First-principles data

compound & space group & theory & result \\
\hline
HfLa$_{2}$O$_{5}$ & Pnma, orthorhombic & HSE & theoretical minimum direct band gap 5.62 eV \\
KNa$_{8}$O$_{3}$S$_{9}$V$_{3}$ & Cc, monoclinic & GGA-PBEsol & rigidity modulus 11 GPa; Young modulus 30 GPa \\